DFT results

According to r²SCAN on r²SCAN+rVV10 geometries, a free-standing (010) film of 6 cation layers cut from monoclinic (P21/c) Hf0.5Zr0.5O2 (Hf and Zr in alternate planes, at +3% biaxial strain, bare) (remark: not checked against measurements) has a surface energy σ (mean of both faces, relative to the equally strained crystal) of 1.8 J/m², a ΔE vs. unstrained bulk m-phase (P21/c) of 556.9 meV per cation, a total energy of the uncleaved crystal at matching strain relative to that of undeformed monoclinic bulk (space group P21/c) of 36.3 meV per cation and an absolute vacuum-level difference between the two surfaces of 0.08 eV.
At the LAK on r²SCAN geometries level, a Ga atom (bonded to 4 O at 1.83 to 1.90 Å) (the lower in coupling of 2 such) in amorphous multicomponent oxide with In, Ga and Zn cations in a mole ratio of 1:3:2 (pristine, quenched model 1) (remark: such values missed their lab check; a learned potential made the glass) shows a ⁷¹Ga NMR quadrupolar coupling parameter C_Q of -22.0 MHz.
According to ωB97M-V//ωB97X-D3(BJ), the gas-phase dissociation Rh(Me-amd)(CO)2⁺ → Rh(CO)2 + Me-amd⁺ (rearranged) (Me-amd: N,N'-dimethylacetamidinato) (remark: not checked against measurements) has an energy of dissociation at 0 K of 4.82 eV.
According to DD-PBE0 on HSE06 geometries, substitutional Ni on the Ga site (Ni_Ga) in wurtzite gallium nitride (0 charge state, S = 3/2, near-C3v symmetry) has a total gallium spin population of 0.06 electrons, a total nitrogen spin population of 1.02 electrons and a total nickel spin population of 1.91 electrons.
According to HSE06 (partly with r²SCAN force constants) + T-matrix and Boltzmann transport, substitutional Pt on the Si site (Pt_Si) in 4H-silicon carbide (P6₃mc) (4H phase, 1×10²⁰ defects/cm³ on Si h sites, -1 charge state, spin moment 3 μB each, excluding scattering by free carriers, isotropic average) (remark: the same calculation in r2SCAN missed its lab check on dopants that give free carriers; leaves out scattering by the defect's spin or reorientation; from a small supercell, whose images affect the defect strongly) has a lattice thermal conductivity κL at 300 K in the mass-only approximation for defect scattering of 143 W m-1 K-1.
At the r²SCAN+rVV10 level, HfO₂ + 6.25 at.% Al + 6.25 at.% Ta (cation basis), orthorhombic Pbca, antipolar (unstressed, disorder represented by a single Hf₂₈Al₂Ta₂O₆₄ quasirandom cell) (remark: not checked against measurements) shows a minimum pseudocubic lattice parameter of 4.959 Å, an intermediate pseudo-cubic cell parameter of 5.024 Å and a maximum pseudocubic lattice parameter of 5.189 Å.
According to PBE0-D3(BJ) on r²SCAN+rVV10 geometries, the reaction Al-O + CH3OH → Al-OCH3 + H-O of one molecule with one Al-O bond in amorphous Al2O3 (at one 1.73 Å bond picked for a low transition state, with the attacked Al bonded to 4 O, and the leaving O to 3 Al at angles of 127° and 134° to the bond) (remark: a learned potential made the glass) has a theoretical band gap at Γ of the host cell before the molecule is added of 6.29 eV and a theoretical Γ-point band gap of the supercell in the pre-reaction complex of 6.34 eV.
At the r²SCAN ΔSCF on r²SCAN+rVV10 geometries level, a Si atom (in BrSi; bonded to Br, and to 3 Ru of the surface) of reacted SiBr4 (split into BrSi (on Ru) and 3 × Br (on Ru)) on bare Ru(0001) (coverage 0.99 per nm²) (remark: not checked against measurements; other products may be lower) shows a ΔEB(Si 2p3/2) relative to Si bound to 4 Br in SiBr₄(g), with the adsorbate-free work function φ added to the Fermi-referenced EB of -5.36 eV, a silicon 2p3/2 chemical shift (initial-state part, relative to silicon bonded to 4 Br in SiBr₄ vapour, after adding the work function of the surface without adsorbates) of -2.30 eV and a core-hole relaxation component of the silicon 2p3/2 binding energy shift relative to Si bonded to 4 Br in an isolated SiBr₄ molecule, vacuum-aligned by adding the work function of the adsorbate-free slab of -3.06 eV.
At the RPBE at r²SCAN's lattice level, N on O's site next to N on O's site in InGaZnO4 (P2/m) (Ga and Zn ordered in rows, charge +1, Ci but nearly C2h symmetry, local vibrational mode: the highest of 3 found about its light atoms, mainly a stretch of N-N) (remark: its lab check passed, but had no case like this; the defect has a further local mode, which wasn't calculated) shows a harmonic frequency of 1003 cm^-1.
At the r²SCAN-D4/SMD//B3LYP-D4 level, the aqueous oxidation of the Ge-Si bond of Ge(OSiH3)2(SiH3)-SiH3 (a cluster model of SiGe under its native oxide) by H2O2 (3 further explicit waters, etchant at 1 mol/L, multistep oxidation) (remark: this method missed its lab check) shows a free energy of the pre-reaction complex with respect to the isolated reactants at 25 °C of 18.6 kJ mol⁻¹, a Gibbs energy of the first transition state relative to the separated reactants (Si-O forms, Ge-Si breaks and H transfer, 25 °C) of 76.4 kJ/mol, a Gibbs free energy of the intermediate (bond cleaved, nothing in its place) relative to the separated reactants at 25 °C of 50.2 kJ mol⁻¹, a Gibbs energy of the second transition state relative to the separated reactants (Ge-O forms, O-O breaks and 2 H transfers, 25 °C) of 73.8 kJ/mol and a ΔG of the product complex vs. separated reactants (25 °C) of -422.5 kJ mol⁻¹.
At the CCSD(T)//ωB97X-D3(BJ) level, dissociative ionization of gaseous BiCl by electron impact to give Bi + Cl⁺ + 2 e⁻ (remark: not checked against measurements) shows a thermodynamic energy threshold E_thr at 0 K of 15.83 eV.
According to r²SCAN-D4//PBE0-D3(BJ), the gas-phase reaction GaH2(OSiMe3) → GaH + SiMe3(OH) (remark: not checked against measurements) has a one-step activation enthalpy at 298 K of 221.8 kJ mol⁻¹.
According to PBE0-D3(BJ)//ωB97X-D3(BJ), the gas-phase dissociation MeSO3H → SO2(OH) + CH3 (parent molecule: methanesulfonic acid) (remark: not checked against measurements) has a BDE(0 K) of 3.20 eV.
At the r²SCAN + spin-orbit coupling level, spinel CuZr₂S₄ (DFT-r2SCAN optimised crystal structure) shows a product of bulk resistivity and electron mean free path, ρ₀λ, for constant mean free path of 22.1 ×10⁻¹⁶ Ω m².
At the r²SCAN+rVV10 level, the reaction O-H* + MoO2Cl2 → O-MoO2Cl* + HCl at a full inhibitor layer of pyridine (bound by pyridine → pyridine*; 2.1 per nm²), less one molecule per cell, on amorphous SiO2 with 4.1 OH per nm² (1.45 nm² cell) (remark: not checked against measurements; one patch of a glass that a learned potential made; the slab has a lower form) shows an energy of the transition state with respect to the separated reactants of -0.21 eV, an activation barrier from the adsorbed state of 0.88 eV, an E(adsorbed products) − E(separated reactants) of -0.32 eV and a reaction energy from the separated reactants to the separated products of -0.02 eV.
At the RPBE on r²SCAN+rVV10 geometries level, one Mo atom on free-standing graphene with a trivacancy (remark: the same calculation in r2SCAN+rVV10 missed its lab check) shows an E_ads at the most favorable site, referenced to the isolated atom, positive for binding of 6.83 eV and an energy of the lowest-energy site referenced to the adatom on the pristine sheet of -7.00 eV.